When a Cu substitutional on Sn (Cu_Sn) in tetragonal rutile tin dioxide (charge 0, spin 3/2, about C2v symmetry, nucleus: Sn with 6 O at 2.05 to 2.08 Å, 3.69 Å from the atom with the most spin, mean of 4 alike) is calculated with PBEsol on HSE06 geometries (remark: the ground state is unsure), the N↑ − N↓ in the atom's Voronoi cell is 0.002 electrons.
We ran r2SCAN on r2SCAN+rVV10 geometries on a C atom (bonded to 3 H and N; one of 3 alike) of intact adsorbed AlH3(NMe3) on bare Ru(0001) (coverage 0.99 per nm²) and found that its ground-state q_Bader(C) is 0.24 e.